Computed values

r²SCAN+rVV10 gives ILuSi in P-3m1, No. 164 an energy width of the hyperbolic regime of 1.54 eV, a chroma C* of 19, a lightness L* of 68, a colour coordinate a* of 7, a b* component in CIE L*a*b* color space of 17 and a minimum plasma energy over polarizations of 0.60 eV. r2SCAN predicts that GeNi2Sr in P63/mmc, No. 194 has an energy width of the hyperbolic regime of 0.88 eV, a chroma C* of 3, a lightness L* of 73, a colour coordinate a* of 1, a b* component in CIE L*a*b* color space of -3 and a minimum plasma energy over polarizations of 1.62 eV.